First-principles data

## wurtzite GaN with Mg on 12.5% of the cation sites and compensating vacancies on 4.17% of the N sites, stress-free, one quasi-random Ga42Mg6N46 cell, lowest unconstrained path found for polarization reversal in 48 formula units
r²SCAN results
remark: not checked against measurements
energy barrier for polarization reversal: 88.5 meV per formula unit

## one W ad-atom on W(110) covered by 1.0 ML of pseudomorphic Pt
RPBE results
remark: not checked against measurements; the added element's arrangement is assumed
adatom migration barrier for hopping in the most favourable direction: 1.204 eV
adatom–substrate atom exchange barrier: 0.532 eV

## amorphous InGaZnO4, O atom (neighbours Ga at 1.88 Å (which has 3 O), Ga at 1.90 Å (4 O), Ga at 1.98 Å (5 O), In at 2.63 Å (6 O); 3.23 Å from the defect) at an O vacancy (charge +1; the missing O was bonded to 1 Ga and 3 Zn; nearest metals Ga at 1.6 Å, Zn at 2.0 Å, Zn at 2.7 Å, Zn at 2.8 Å and Ga at 3.6 Å)
r²SCAN results
remark: a learned potential made the glass; this form is never the stable one in HSE06
l = 0 component of the spin population in the atom's PAW augmentation sphere: 0.003 electrons
p-orbital spin population in the atom's PAW sphere: 0.058 electrons

## reaction ZnH(CH=CH2)(g) + e⁻ → ZnH(g) + C2H3⁻(g)
PBE0-D3(BJ)//ωB97X-D3(BJ) results
remark: not checked against measurements
thermodynamic threshold (T = 0 K): 2.79 eV

## electron-impact ion-pair formation from gas-phase CClI3 giving CClI2⁺ and I⁻
r²SCAN-D4//ωB97X-D3(BJ) results
remark: not checked against measurements
thermodynamic threshold (T = 0 K): 5.95 eV

## gaseous Si(CF3)F2⁻, singlet, anion of: difluoro(trifluoromethyl)silicon
ωB97X-D3(BJ) results
d(Si–C): 2.021 Å
central atom–ligand distance d(Si–F): 1.671 Å
∠C–Si–F: 93 deg
bond angle ∠(F–Si–F): 98 deg

## Sn-substituted anatase TiO2 (1 Sn on Ti sites per 8 formula units), (001) film at +2% biaxial strain, space group P2, the ideal anatase cell's axes a ≤ b
r²SCAN+rVV10 results
remark: not checked against measurements
unit-cell edge length a: 3.868 Å
lattice constant b: 3.868 Å
c-axis length: 9.449 Å
formula-unit volume: 35.35 Å^3
largest deviation of α, β or γ from 90°: 0.1 deg

## reaction of [WO2(OH)2(H2O)2] with C6H5NO2 in water to give [WO2(C6H4NO2)(OH)(H2O)] and 2 H2O, ligand, in any protonation state: picolinate
LC-ωPBE-D3(BJ)/SMD//B3LYP-D4 with no outer waters results
remark: not checked against measurements, and ωB97M-V/SMD's mean absolute error on binding constants is 8.1 log units
log10(K_eq) at T = 25 °C: 6.9